Q: What does r²SCAN solubility by mass action in a pair-diffusion simulation give for the junction formed by annealing 20 nm of Si containing 1×10²⁰ cm⁻³ As over a background doping of 1×10¹⁸ cm⁻³ B for 20 s at 1000 °C?
A: The electrically active impurity concentration at the surface is 7.40 10¹⁹ cm⁻³.

Q: What does VASP (PBE) give for Ge with an initial P concentration of 1×10²⁰ cm⁻³ to a depth of 100 nm and a bulk Ga concentration of 1×10¹⁷ cm⁻³ after 6000 s of diffusion at 680 °C?
A: The electrically active impurity concentration at the surface is 6.61 10¹⁹ cm⁻³.